low-density a-InGaZnO4 (ρ = 5.24 g/cm³), Zn atom (bonded to 4 O at 1.93 to 2.11 Å), pristine structure from quench run 8
functional: r²SCAN
remark: such values missed their lab check; a learned potential made the glass
nuclear quadrupole coupling constant C_Q of ⁶⁷Zn: 18.0 MHz
asymmetry parameter η of the electric field gradient tensor: 0.36